First-principles data

Task: estimate the PBE0-D3(BJ) on r2SCAN+rVV10 geometries result for the reaction Zr-O + HCl → Zr-Cl + H-O of one molecule with one Zr-O bond in non-crystalline Zr2Al2O7 (at one 2.18 Å bond picked as typical, with the attacked Zr bonded to 7 O, and the leaving O to 1 Al and 3 Zr at angles of 99°, 99° and 131° to the bond) (remark: the same calculation in r2SCAN+rVV10 missed its lab check on reaction energies; a learned potential made the glass; other bonds change too; the search is unsure in glasses with a metal; the molecule falls apart with no barrier; the attacked bond doesn't fully break; includes a lasting rearrangement of the glass).
Answer: energy of reaction from the separated gas molecule and glass, negative when energetically favored 1.76 eV

Q: What does r2SCAN-D4//ωB97X-D3(BJ) give for the gas-phase addition Mo((CH3)3CN)2Cl2 + HI → Mo((CH3)3CNH)((CH3)3CN)Cl2I (remark: not checked against measurements)?
A: The ΔrH(298 K) is -76.6 kJ/mol.

Task: estimate the DFT-r2SCAN result for O interstitial in amorphous In-Zn-O (In:Zn = 1:3) (charge 0, as a peroxide ion, with O bonded to Zn at 2.01 Å, Zn at 2.09 Å, In at 2.21 Å, and O bonded to Zn at 1.97 Å, In at 2.15 Å) (remark: a learned potential made the glass).
Answer: length of the O-O bond 1.464 Å, highest harmonic LVM wavenumber of the defect in a rigid host 904 cm^-1 and mean q_Bader of that O -0.70 e

Task: estimate the DD-PBE0 on HSE06 geometries result for Ti on Al's site next to interstitial H in wurtzite AlN in P63mc (charge +1, spin 1/2, about Cs symmetry, nucleus: Ti with 4 N at 1.94 to 2.14 Å, part of the defect and with the most spin) (remark: this charge is never the stable one).
Answer: Voronoi atomic spin population ρ 0.881 electrons

Task: estimate the RPBE on r2SCAN+rVV10 geometries result for a short-circuited TiN(111)/Al0.67Sc0.33N(0001)/TiN(111) capacitor with a wurtzite film and Ti-terminated electrodes (8 cation planes thick, ordered alloy with zigzag chains of the rarer cation, rock-salt TiN strained to fit the film, abrupt single-domain model, with 1/3 N removed and 1/3 O added for each outermost cation at its top interface, at the top electrode) (remark: the same calculation in r2SCAN+rVV10 missed its lab check; the electrode is strained by up to 5.6%; includes any change in the interface's bonding).
Answer: electron barrier with polarization pointing away from the electrode minus that with it pointing toward the electrode -0.40 eV

Q: What does PBEsol on r2SCAN geometries give for W-site La in amorphous W4N (mean over sites) (remark: not checked against measurements; a learned potential made the glass)?
A: The site-substitution energy against elemental bulk La and W is 2.52 eV.

Q: What does r2SCAN+rVV10 give for the band of the antisymmetric Hf-O stretch of O bonded to three Hf and Mo (mixed with the antisymmetric Mo-F stretch of F bonded to Hf and Mo; the lower in wavenumber of 2 such; one mode per cell) at the reacting site after the step O-H* + MoF6 → O-MoF5* + HF on hydroxylated monoclinic HfO2(-111), with 2.3 terminal OH and 2.3 bridging OH per nm² (1.3 nm² cell) (remark: other bonds also changed, which the equation doesn't show; the product may have lower forms; less sure, as it couples to atoms that were held)?
A: The band composition (share of the assigned motion) is 46 %.

Task: estimate the HSE06 at r2SCAN's lattice result for a defect pair of antisite silicon on the carbon sublattice and scandium substituting for silicon in 4H-SiC in P6_3mc (4H polytype, charge +3, Cs symmetry, local vibrational mode: the 2nd highest of 3, mostly of atoms other than the defect's Si, in a phonon gap) (remark: its lab check passed, but had no case like this).
Answer: ω_harm 702 cm^-1

Task: estimate the PBEsol on HSE06 geometries result for rhodium substituting for titanium in rutile TiO2 (charge +2, spin 3/2, about C2 symmetry, nucleus: Rh with 6 O at 1.82 to 1.97 Å, part of the defect and with the most spin) (remark: the ground state is unsure).
Answer: Voronoi atomic spin population ρ 1.192 electrons

Q: What does DFT-r2SCAN give for an O atom (bonded to 2 Ga and 2 Zn; 3.75 Å from the defect) at interstitial H (charge +1; as a hydroxyl; nearest metals Ga at 2.3 Å, Zn at 2.4 Å, Zn at 2.5 Å, Ga at 2.7 Å and Ga at 2.8 Å) in amorphous GaZnO_x (Ga/Zn = 1/1) (remark: such values missed their lab check; a learned potential made the glass; the sign means little, as η is near 1)?
A: The ¹⁷O NMR quadrupolar coupling parameter C_Q is -3.61 MHz and the asymmetry parameter of the nuclear quadrupole interaction is 0.96.

Task: estimate the DFT-r2SCAN result for an O atom (bonded to 1 Ga and 2 Zn; 3.45 Å from the defect) at an O vacancy (charge +2; the missing O was bonded to 2 Ga and 2 Zn; nearest metals Ga at 2.1 Å, Ga at 2.3 Å, Zn at 2.4 Å, Zn at 2.7 Å and Ga at 3.6 Å) in amorphous GaZnO_x (Ga/Zn = 2/1) (remark: not checked against measurements; a learned potential made the glass; without the cell's charged background, about 0.2 eV higher per unit of positive charge; with the core hole its sign may differ).
Answer: ΔEB(O 1s, initial state) with respect to the pristine-film O average -0.50 eV and ΔEB(O 1s, initial state) with respect to the same site in the defect-free cell -0.19 eV

Q: What does rev-vdW-DF2 give for the reaction NbH3Cp2(g) + 2 SiH3N(CH3)2(g) → NbSi2(s) + 2 CpH(g) + 2 CH3NCH2(g) + 9/2 H2(g) (remark: this method missed its lab check, putting depositions too far uphill)?
A: The ΔE_elec of reaction is 2.14 eV, the reaction free energy at 200 °C with each gas at 1 bar is -1.67 eV, the reaction free energy at 300 °C with each gas at 1 bar is -2.38 eV and the reaction free energy at 400 °C with each gas at 1 bar is -3.09 eV.